Computed values

tetragonal AgRh2Ca3 (P4/mmm, tetragonal)
functional: DFT (r2SCAN)
density of states at the Fermi energy: 0.39 per eV per atom

tetragonal CuPt2Sc (P4/mmm, tetragonal)
functional: DFT (r2SCAN)
density of states at the Fermi energy: 0.16 per eV per atom

monoclinic PuCuRbTeSe2 (P21/m, monoclinic)
functional: r²SCAN+rVV10
density of states at the Fermi energy: 0.44 per eV per atom

monoclinic PtLa2Si (P21/m, monoclinic)
functional: DFT (r2SCAN)
density of states at the Fermi energy: 0.50 per eV per atom

monoclinic AuSe2H (C2/m, monoclinic)
functional: r²SCAN+rVV10
density of states at the Fermi energy: 0.043 per eV per atom

Ni2Pt4Cu3 (C2/m)
functional: DFT (r2SCAN)
density of states at the Fermi energy: 0.62 per eV per atom

tetragonal Ga2Pt4NiMg (P4/mmm, tetragonal)
functional: DFT (r2SCAN)
density of states at the Fermi energy: 0.21 per eV per atom

monoclinic AgCuLa (C2/m, monoclinic)
functional: DFT (r2SCAN)
density of states at the Fermi energy: 0.63 per eV per atom

rhombohedral GaZn2Ag (R3m, rhombohedral)
functional: DFT (r2SCAN)
density of states at the Fermi energy: 0.28 per eV per atom

monoclinic Bi5Sn2In4 (C2/m, monoclinic)
functional: r²SCAN+rVV10
density of states at the Fermi energy: 0.40 per eV per atom

tetragonal SnSr5Si2 (I4/mcm, tetragonal)
functional: DFT (r2SCAN)
density of states at the Fermi energy: 0.15 per eV per atom

orthorhombic Os2CeB2 (Fddd, orthorhombic)
functional: DFT (r2SCAN)
density of states at the Fermi energy: 0.89 per eV per atom

Ca4InSi (C2/c)
functional: DFT (r2SCAN)
density of states at the Fermi energy: 0.17 per eV per atom

tetragonal Rh3TaTi4 (P4/mmm, tetragonal)
functional: DFT (r2SCAN)
density of states at the Fermi energy: 0.97 per eV per atom

tetragonal Al2MnCr3 (P4mm, tetragonal)
functional: DFT (r2SCAN)
density of states at the Fermi energy: 0.44 per eV per atom

rhombohedral Cr3NiAg2Se8 (R-3m, rhombohedral)
functional: DFT (r2SCAN)
density of states at the Fermi energy: 0.32 per eV per atom

MgFe3P2 (C2/m)
functional: DFT (r2SCAN)
density of states at the Fermi energy: 0.35 per eV per atom

hexagonal Cu3Pd2Sr (P6/mmm, hexagonal)
functional: DFT (r2SCAN)
density of states at the Fermi energy: 0.30 per eV per atom

BaPt2CuZn4 (R-3m)
functional: DFT (r2SCAN)
density of states at the Fermi energy: 0.53 per eV per atom

monoclinic MoTaC (C2/m, monoclinic)
functional: DFT (r2SCAN)
density of states at the Fermi energy: 0.37 per eV per atom

MnCu4Zn3 (R-3m)
functional: DFT (r2SCAN)
density of states at the Fermi energy: 0.34 per eV per atom

hexagonal Ga3RhRu2Zr3 (P-62m, hexagonal)
functional: DFT (r2SCAN)
density of states at the Fermi energy: 0.67 per eV per atom

rhombohedral La8Te4SeS3 (R-3m, rhombohedral)
functional: r²SCAN+rVV10
density of states at the Fermi energy: 0.32 per eV per atom

Ca2PdZn2P3 (P63/mmc)
functional: DFT (r2SCAN)
density of states at the Fermi energy: 0.17 per eV per atom